Simulation summary

At the PBEsol on HSE06 geometries level, the (Al_Si + Se_Si) complex in c-Si (charge 0, spin 1/2, about C3v symmetry, nucleus: Si with 4 Si at 2.36 Å, 3.86 Å from the atom with the most spin, mean of 3 alike) (remark: probably depends on the cell's size; the isotropic part lacks core polarization) shows an isotropic ²⁹Si hyperfine coupling a of -9.27 MHz and an axial ²⁹Si hyperfine coupling b (A∥ = a + 2b) of -0.60 MHz.

According to DD-PBE0 on HSE06 geometries, Hf on Si's site next to O on N's site in beta-Si3N4 [P63/m] (charge 0, spin 1/2, on the N site with 3 Si at a mean 1.73 Å, about Cs symmetry, nucleus: Si with 4 N at 1.68 to 1.76 Å, 2.95 Å from the atom with the most spin, mean of 2 alike) (remark: this charge is never the stable one; the isotropic part lacks core polarization) has an isotropic ²⁹Si hyperfine coupling a of -4.65 MHz and an axial ²⁹Si hyperfine coupling b (A∥ = a + 2b) of -3.50 MHz.

According to DD-PBE0 on HSE06 geometries, the (Cl_C + N_C) complex in 4H-SiC [#186] (4H polytype, charge -1, spin 1/2, on the hexagonal site of C and the hexagonal site of C, about C1 symmetry, nucleus: Si with 4 C at 1.88 to 1.90 Å, 2.68 Å from the atom with the most spin) (remark: the isotropic part lacks core polarization) has an isotropic ²⁹Si hyperfine coupling a of -18.5 MHz and an axial ²⁹Si hyperfine coupling b (A∥ = a + 2b) of -1.59 MHz.

At the DD-PBE0 on HSE06 geometries level, N on O's site next to interstitial Li in alpha-quartz SiO2 [P3221] (charge +1, spin 1/2, about C1 symmetry, nucleus: Si with 3 O at 1.59 to 1.64 Å, 1 N at 1.72 Å and 1 Li at 2.58 Å, 1.72 Å from the atom with the most spin) (remark: the isotropic part lacks core polarization) shows an isotropic ²⁹Si hyperfine coupling a of 38.7 MHz and an axial ²⁹Si hyperfine coupling b (A∥ = a + 2b) of -0.69 MHz.

At the DFT-HSE06 level, the (P_Si + Y_Hf) complex in HfSiO₄ [#141] (charge -1, spin 1/2, about C1 symmetry, nucleus: Si with 4 O at 1.62 to 1.63 Å, 5.47 Å from the atom with the most spin) (remark: this charge is never the stable one; the isotropic part lacks core polarization) shows an isotropic ²⁹Si hyperfine coupling a of -1.88 MHz and an axial ²⁹Si hyperfine coupling b (A∥ = a + 2b) of -0.23 MHz.

According to PBEsol on HSE06 geometries, the (N_O + N_O) complex in Si₂N₂O [#36] (charge -1, spin 1/2, about Cs symmetry, nucleus: Si with 1 O at 1.62 Å and 3 N at 1.72 to 1.73 Å, 3.14 Å from the atom with the most spin, mean of 2 alike) (remark: this charge is never the stable one; the isotropic part lacks core polarization) has an isotropic ²⁹Si hyperfine coupling a of 1.32 MHz and an axial ²⁹Si hyperfine coupling b (A∥ = a + 2b) of -0.33 MHz.